Computed values

(11-20)-oriented ordered Cd0.5Hg0.5S surface (R3m), 8.4 Å thick film; LAK; CBM depth below vacuum: 4.6 eV
chalcopyrite AgGaS2 (I-42d), (110) surface, 10.0 Å film; PBEsol; surface energy per unit area: 0.4 J/m2
ordered Sn0.5Ge0.25Si0.25 (P3m1); PBEsol (remark: doubtful: it includes the strain energy of another functional's geometry); formation energy per atom: 0.2 eV atom⁻¹
1T-PtTe2, bromine-for-tellurium substitution, 1 of 18 replaced; r²SCAN+rVV10; density of electronic states g(E) within roughly 0.4 eV on either side of the Fermi level: 0.363 states/eV per atom